{"formula": "Mn2CrCGe", "sg": "I4/mcm", "xc": "DFT-PBEsol", "remark": "doubtful: differences from other cells or methods may come from unequal k-meshes, smearings or other settings", "largest spin moment on one atom [μB]": 1.311}
{"formula": "Ti2Co", "sg": "Fd-3m", "case": "Bi substituting for Ti (6-fold site), 1 in 16", "xc": "hybrid DFT (HSE06)", "density of states within about 0.4 eV of the Fermi level [states/eV per atom]": 0.628}
{"formula": "HfNb6MoN8", "sg": "Pmm2", "case": "vanadium incorporated on the niobium sublattice (site 3 of 6), 1/12 substitution", "xc": "DFT (r2SCAN)", "density of states within about 0.4 eV of the Fermi level [states/eV per atom]": 0.249}
{"formula": "La2AuZnSi2", "sg": "P-6m2", "xc": "PET-OMAD-S (machine-learned potential)", "formation energy [eV/atom]": -0.76}
{"formula": "V4Cr", "sg": "R-3m", "xc": "DFT-PBEsol", "density of states within about 0.2 eV of the Fermi level [states/eV per atom]": 1.367, "shear modulus (Hill average) [GPa]": 39.63, "Young's modulus (Hill average) [GPa]": 111.9, "elastic constant C11 [GPa]": 257.7, "elastic constant C12 [GPa]": 188.2, "elastic constant C13 [GPa]": 186.1}
{"formula": "Mn2FeGa", "sg": "F-43m", "case": "(110) surface, 4.0 Å film", "xc": "DFT (r2SCAN)", "calculated band gap [eV]": 0.00}
{"formula": "Ti2VMoC4", "sg": "R3m", "xc": "HISS", "density of states within about 0.4 eV of the Fermi level [states/eV per atom]": 0.301}
{"formula": "In2AlAs3", "sg": "P-3m1", "case": "O_i^× center, supercell size: 24 atoms, reference: pure elements", "xc": "DFT-PBEsol", "formation energy [eV]": -2.05}